First-principles data

| crystal | system | functional | directionally averaged hole effective mass (harmonic mean) [m₀] | energy relative to the unstrained structure [meV atom⁻¹] | average in-plane stress (σxx + σyy)/2 (tensile > 0) [GPa] |
|---|---|---|---|---|---|
| 2H-GeSi | biaxial ε∥ = +1.5%, (0001) plane | r2SCAN | 0.167 | 6.275 | 3.048 |